Calculated properties

Compound & Symmetry & System & Method & Remark & Result & lab value \\
\hline
tetragonal niobium telluride Nb₅Te₄ & I4/m & keeping the Nb₅Se₄ lattice & DFT-PBEsol & - & density of electronic states g(E) within roughly 0.2 eV on either side of the Fermi level 0.605 states/eV per atom & - \\
hexagonal zirconium iron germanide Zr₂Fe₃Ge & P6₃/mmc & FM state & DFT-PBEsol & doubtful: it includes the strain energy of another functional's geometry & ΔEf -0.52 eV/atom & - \\
TaNb3N4 & R-3m & at 1.5 GPa & DFT-PBEsol & - & atomic volume 10.5 Å^3/atom & - \\
rhombohedral scandium gallium oxide ScGa₃O₆ & R3 & [112̄0] axis strained uniaxially by +2.25% & MACE-MPA-0 (machine-learned potential) & - & atomic volume 10.6 Å^3/atom & - \\
NiCo2S4 & Fd-3m & -0.8% uniaxial strain along [110] & DFT-PBE & - & density of electronic states g(E) within roughly 0.4 eV on either side of the Fermi level 0.531 states/eV per atom & - \\
rock-salt mercury(II) sulfide & - & - & DFT (r2SCAN) & - & density of electronic states g(E) within roughly 0.2 eV on either side of the Fermi level 0.403 states/eV per atom; Fermi velocity averaged over the Fermi surface 5.171 10⁵ m/s & - \\
Co2Ni5Al7 & P2/m & +2.4% biaxial strain in the (010) plane & DFT (LDA) & - & a 6.494 Å; unit-cell parameter b 2.733 Å; lattice constant c 9.217 Å; ρ 6.157 g/cm³; mean nearest-neighbour (NN) spacing 2.459 Å; minimum distance from Al to its nearest neighbors 2.445 Å & - \\
monoclinic ordered Mg₀.₃₇₅Cd₀.₃₇₅Zn₀.₂₅S & C2/m & - & PET-OMat-S (machine-learned potential) & - & atomic volume 18.7 Å^3/atom & - \\
hexagonal scandium zinc tin oxide Sc₂ZnSnO₆ & P6̄m2 & - & DFT-PBEsol & - & a 3.490 Å; lattice constant c 11.42 Å; ρ 5.101 g/cm³; mean nearest-neighbour (NN) spacing 2.014 Å & - \\
In4GaP3Sb2 & Cm & - & DFT-PBEsol & - & atomic volume 27.5 Å^3/atom & - \\
stannite Cu2HgSiTe4 & I-42m & - & r2SCAN+D3(BJ) & doubtful: it includes the strain energy of another functional's geometry & ΔEf -0.14 eV/atom & - \\
rhombohedral GaIn₄N₃As₂ & R3m & - & PET-MAD-S 1.6 (machine-learned potential) & - & ΔEf 0.00 eV/atom & - \\
GePbCSn & Pmm2 & - & rSCAN & - & density of electronic states g(E) within roughly 0.2 eV on either side of the Fermi level 0.240 states/eV per atom; Fermi velocity averaged over the Fermi surface 6.841 10⁵ m/s & - \\
orthorhombic calcium strontium titanium oxide Ca₂SrTi₃O₉ & Cmmm & at 4 GPa & DFT (r2SCAN) & - & a 5.449 Å; unit-cell parameter b 16.33 Å; lattice constant c 3.851 Å; ρ 4.413 g/cm³; mean nearest-neighbour (NN) spacing 2.075 Å; Ca-site bond length averaged over the 12 nearest neighbours 2.715 Å & - \\
In2GaYN4 & Pm & - & DFT (LDA) & doubtful: it includes the strain energy of another functional's geometry & ΔEf -0.71 eV/atom & - \\
trigonal CuAu₂ClBr₂ & P3m1 & - & DFT (LDA) & - & atomic volume 19.3 Å^3/atom & - \\
GaN (gallium mononitride) & - & [11̄00] axis strained uniaxially by -2.4% & optB88-vdW & - & strain-induced change in total energy 5.827 meV per atom; σ_uniaxial (tensile > 0) -6.381 GPa & - \\
cubic barium zirconium oxide & Pm3̄m & - & HSEsol & - & computed lowest direct bandgap 4.871 eV & smallest direct gap 5.3 eV (cubic perovskite, Gamma-Gamma) \\
orthorhombic vanadium rhodium boride V₃RhB₃ & Cmcm & - & DFT-PBE & - & maximum local spin moment 0.000 Bohr magnetons & - \\
trigonal ordered Cd₀.₅Hg₀.₅S & P3m1 & - & DFT-PBEsol & without LO-TO splitting & highest phonon wavenumber at q = 0 (without LO–TO splitting) 291 cm⁻¹ & - \\
TiVSi4 & P21/m & - & rSCAN & - & density of electronic states g(E) within roughly 0.4 eV on either side of the Fermi level 0.450 states/eV per atom & - \\
Zn2InAl3O8 & Cm & - & PBEsol+D3 & doubtful: it includes the strain energy of another functional's geometry & ΔEf -2.36 eV/atom & - \\
cubic BiCrSrCaSe₆ & F4̄3m & - & WC & - & density of electronic states g(E) within roughly 0.2 eV on either side of the Fermi level 0.776 states/eV per atom; spin polarisation near the Fermi level 40.46 %; maximum local spin moment 2.599 Bohr magnetons & - \\
rhombohedral lithium silver fluoride LiAgF₂ & R3̄m & [11̄00] axis strained uniaxially by -3% & DFT (r2SCAN) & - & atomic volume 11.7 Å^3/atom & - \\